Calculated properties

When ScPt₂Zn (space group P4/mmm) is calculated with optB88-vdW, the calculated bandgap is 0.00 eV. When MgZnHg4Se4Te2 (space group Cm) is calculated with HISS, the calculated bandgap is 1.04 eV.